Relaxed structures from a DFT study of the aqueous cleavage of the Ge-O bond of GeH(SiH3)2-OH (a cluster model of SiGe) by H2O2 (keeping its O-O bond); 3 further explicit waters

They can include metastable forms and fragments. Learned potentials proposed many of the starting structures.

The reactants' complex (1 Ge, 16 H, 6 O and 2 Si atoms, singlet), relaxed in B3LYP-D4 in a continuum of water:
25
pbc="F F F"
Si -1.409 -2.472 1.732
Ge -1.769 -0.205 1.033
Si -3.164 0.106 -0.887
O -0.146 0.418 0.412
O 3.077 1.529 -0.635
O 3.304 0.549 -1.669
O 1.32 -1.213 -1.2
O 2.205 0.431 1.78
O 0.617 2.442 -1.201
H -0.299 -2.523 2.718
H -2.644 -3.013 2.355
H -1.053 -3.302 0.554
H -2.162 0.712 2.215
H -2.604 -0.675 -2.02
H -4.54 -0.369 -0.597
H -3.204 1.544 -1.257
H 2.597 -0.138 -1.495
H 2.217 1.96 -0.913
H 0.583 0.427 1.082
H 0.693 -0.661 -0.666
H 0.845 -1.418 -2.019
H 2.348 1.094 2.471
H 0.207 1.725 -0.651
H 0.355 2.245 -2.113
H 2.627 0.808 0.972

The products' complex (1 Ge, 16 H, 6 O and 2 Si atoms, singlet), relaxed in B3LYP-D4 in a continuum of water:
25
pbc="F F F"
Si 0.362 -0.211 -2.517
Ge 0.992 -1.197 -0.422
Si 1.622 -3.512 -0.434
O -2.54 0.799 0.223
O -0.422 -1.497 1.898
O -0.631 -1.123 0.513
O -0.104 0.915 2.984
O 0.984 2.487 1.039
O -1.214 3.068 -0.475
H 1.415 -0.521 -3.516
H -0.928 -0.797 -2.958
H 0.224 1.259 -2.376
H 1.965 -0.328 0.402
H 2.865 -3.671 -1.232
H 0.532 -4.308 -1.053
H 1.861 -3.989 0.95
H -3.167 0.447 -0.426
H -0.309 -0.601 2.335
H -1.86 0.09 0.335
H 0.283 1.507 2.287
H -0.964 1.307 3.198
H 1.541 1.891 0.514
H 0.227 2.72 0.442
H -0.996 3.02 -1.419
H -1.736 2.245 -0.292

An intermediate (1 Ge, 16 H, 6 O and 2 Si atoms, singlet), relaxed in B3LYP-D4 in a continuum of water:
25
pbc="F F F"
Si -3.053 0.704 -1.114
Ge -0.811 0.102 -0.539
Si 0.549 1.747 0.57
O -0.012 0.37 -2.358
O -1.699 0.466 2.329
O -1.455 -0.619 1.393
O 2.485 -1.808 0.343
O 2.363 -0.533 -1.811
O 0.757 -1.732 2.114
H -3.85 1.034 0.098
H -3.731 -0.417 -1.821
H -3.07 1.887 -2.017
H -0.417 -1.384 -0.653
H 1.62 2.213 -0.354
H -0.256 2.944 0.932
H 1.203 1.234 1.801
H -0.02 1.299 -2.636
H -2.648 0.644 2.21
H -0.13 -1.279 1.871
H 2.567 -2.744 0.092
H 2.362 -1.244 -0.543
H 1.462 -0.139 -2.081
H 2.976 0.217 -1.767
H 1.114 -1.235 2.866
H 1.693 -1.728 1.074

A reactant or product on its own (1 Ge, 8 H, 2 O and 2 Si atoms, singlet), relaxed in B3LYP-D4 in a continuum of water:
13
pbc="F F F"
O 2.005 -0.952 -1.613
O 1.766 -0.537 -0.24
Ge -0.082 -0.53 0.078
Si -1.049 0.886 -1.601
Si -0.132 0.249 2.346
H 2.215 -1.899 -1.512
H -0.513 -2.006 -0.067
H -0.289 2.161 -1.647
H -1.004 0.23 -2.931
H -2.462 1.166 -1.238
H -1.546 0.281 2.796
H 0.442 1.616 2.413
H 0.649 -0.666 3.215
